Formula; System; Method; Remark; r(O-O) [Å]; O–Ge bond length to the surface [Å]; Vertical position with respect to the top non-H surface atom prior to adsorption [Å]
Ge(100)-(2×1), with one OH and one H on each dimer, and every OH on the same side of the row; "O atom (in O2; bonded to O, and to Ge of the surface; one of 2 alike) of reacted O2 (inserted into a surface Ge-Ge bond), coverage 0.78 per nm²"; r2SCAN+rVV10; other products may be lower; 1.47; 1.83; -0.4